Calculated properties

isolated Mg adatom at the B-type step (triangular microfacet) on Al(111) by r2SCAN+rVV10 → distance to the nearest Al atom at the step's foot 2.88 angstrom, Hirshfeld local magnetic moment magnitude at the bottom of the step 0.00 μB